Calculated properties

According to HISS, Te replacing I (site 2 of 3) in monoclinic tin diiodide (space group C2/m) (1 out of 18) has a net μ_spin per cell of 1 Bohr magnetons and a largest single-site spin moment (m_max) of 0.590 Bohr magnetons.
At the r²SCAN level, trigonal LaMgZn (space group P31m) shows a cell parameter a of 7.459 Å and a c-axis length of 4.715 Å.
At the rev-vdW-DF2 level, a neutral Ag vacancy defect (site 3 of 3) in monoclinic Ag₅Ba₆Ga (space group C2/m) (24-atom supercell, referenced to the pure elements) (remark: doubtful: it includes the strain energy of another functional's geometry) shows a defect formation enthalpy ΔH_f of 0.61 eV.
At the optB88-vdW level, Pt replacing Ni in cubic IrNiScTi (space group F4̄3m) (1 out of 8) shows a density of states within about 0.4 eV of the Fermi energy of 0.910 states/eV per atom.
According to TASK, the (010) surface of FeSeS (space group P21/c) (13.8 Å film) has an ionization energy of 4.66 eV.
According to TASK, Li4Si2Se3S3 (space group P1) (remark: doubtful) has an electron band mass of 0.68 m_e.
At the HSE06 level, Se replacing Cl in cubic Cl₆K₂S (space group Fm3̄m) (1 out of 24) (remark: doubtful: it includes the strain energy of another functional's geometry) shows a substitutional energy of 1.91 eV.
According to optB88-vdW, a (110) film of Ag3Al7 (about 12 Å thick ({551} on the underlying cubic axes), with Sn for the outermost Al) (remark: doubtful) has a density of states within about 0.2 eV of the Fermi energy of 0.334 states/eV per atom.
According to HISS, a (010)-oriented surface of monoclinic Ag₂HgS₃SnTe (space group Cm) (12.3 Å thick film) has a calculated band gap of 2.02 eV.
At the r2SCAN+SOC level, hexagonal BaGaPd₂ (space group P6₃/mmc) (remark: doubtful: it includes the strain energy of another functional's geometry) shows an enthalpy of formation of -0.71 eV/atom.
According to LDA, Ba3NbTi2O9 (space group P-3m1) has a density of states within about 0.4 eV of the Fermi energy of 0.199 states/eV per atom.
At the LDA level, In replacing Ge (next to 4 Sn) in trigonal Ge₇Sn₅ (space group P3) (1 out of 21) shows a density of states within about 0.4 eV of the Fermi energy of 0.158 states/eV per atom.
According to LDA+U, trigonal BaFeO₉Sn₂Sr₂ (space group P3̄m1) has a total magnetic moment per atom of 0.27 μB per atom.
According to r²SCAN, a (100)-oriented surface of orthorhombic Bi₂CsF₇ (space group Cmmm) (14.5 Å thick film) has a CBM depth below vacuum of 2.78 eV.
According to r2SCAN+D3(BJ)-ATM, a neutral Pd vacancy defect in hexagonal Mg₃Pd (space group P6₃cm) (24-atom simulation cell, Mg-rich chemical potentials) (remark: doubtful: it includes the strain energy of another functional's geometry) has a defect formation enthalpy ΔH_f of 0.80 eV.
At the mBEEF level, trigonal Ga₈S₃Se₄Te (space group P3m1) shows a calculated width of the largest electronic gap close to E_F of 0.725 eV and a calculated electronic gap between occupied and empty levels of 0.725 eV.
At the r2SCAN-L level, Sb replacing Sn (4-fold site) in rhombohedral AgPt₂Sn₄ (space group R3̄m) (1 out of 16) (remark: doubtful: it includes the strain energy of another functional's geometry) shows a substitutional energy of 0.32 eV.
At the r2SCAN+rVV10 level, a (112̄0)-oriented surface of rhombohedral BeSe₄Zn₃ (space group R3m) (9.7 Å thick film) shows an ionization energy of 6.01 eV.
According to vdW-DF-cx, a neutral Ge vacancy defect (next to 1 Ge and 3 Si) in orthorhombic GeSi₂ (space group Amm2) (supercell size: 36 atoms) has a calculated electronic gap between occupied and empty levels of 0.000 eV.
At the HSE06 level, a (100)-oriented surface of orthorhombic Pb₂SeTe (space group Pmn2₁) (9.1 Å thick film) shows a mean distance to the closest neighbouring atom of 2.961 Å, a slab thickness between the outermost nuclei of 7.230 Å and a min. internuclear distance of 2.879 Å.
According to BLYP, the (100) surface of KCO2H (space group Cmcm) (11.7 Å film) has an ionization energy of 6.65 eV.
According to PET-OMAD-S (machine-learned potential), monoclinic CdS₅SeZn₅ (space group P2) has a G_Hill of 29.39 GPa, a Young's modulus E in the Hill approximation of 77.41 GPa, a largest normal-mode wavenumber at the simulation cell's Brillouin-zone center of 320.6 1/cm, a mixing energy relative to Zn₆S₅Se and Cd₆S₅Se in the C222 structure of 8.274 meV per atom, a Hill-averaged Poisson ratio of 0.317 and a longitudinal wave velocity of the polycrystalline aggregate of 4.903 km/s.
At the vdW-DF-cx level, a neutral Au vacancy defect (site 1 of 3) in tetragonal Au₄Ba₂In₃Sb (space group P4̄m2) (30-atom supercell, referenced to the pure elements) (remark: doubtful: it includes the strain energy of another functional's geometry) shows a defect formation enthalpy ΔH_f of 0.76 eV.
According to LDA, a sheet of AlOCl (space group Pca21) (1 layer) has a calculated smallest direct gap of 4.155 eV.
According to optB86b-vdW, Hg substituting for In (next to 1 As and 5 Sb) in In7As3Sb4 (space group C2/m) (1 in 21) (remark: doubtful: it includes the strain energy of another functional's geometry) has a substitutional energy of 0.37 eV.
According to AM05, Cr replacing Fe in rhombohedral C₂FeMgO₆ (space group R3̄) (1 out of 4) has a density of states within about 0.4 eV of the Fermi energy of 0.371 states/eV per atom, a spin polarisation near the Fermi level of -62.20 %, a net μ_spin per cell of 15.75 Bohr magnetons and a largest single-site spin moment (m_max) of 3.558 Bohr magnetons.
At the HLE17 level, a (100)-oriented surface of monoclinic Ag₂B₂SSe₃ (space group C2) (4.5 Å thick film) shows an ionization energy of 6.75 eV.
According to vdW-DF-cx, tetragonal Ba₂FeGe₂O₇ (space group P4̄2₁m) has a calculated width of the largest electronic gap close to E_F of 1.186 eV and a calculated electronic gap between occupied and empty levels of 0.119 eV.
According to HSE06, Pd replacing Al in AlC₂Zr₃ MAX phase (1 out of 6) has a substitutional energy of 0.08 eV.
According to PBEsol, a neutral P vacancy defect (site 1 of 8) in monoclinic AlGa₇P₈ (space group Cm) (32-atom supercell, referenced to the pure elements) has a defect formation enthalpy ΔH_f of 2.42 eV.
According to rSCAN, Si replacing Al in purple plague (AuAl₂) (space group Fm3̄m) (1 out of 16) (remark: doubtful: it includes the strain energy of another functional's geometry) has a substitutional energy of 0.96 eV.
At the r2SCAN+SOC level, monoclinic Cu₂I₃ (space group Cc) shows a density of states within about 0.4 eV of the Fermi energy of 0.815 states/eV per atom.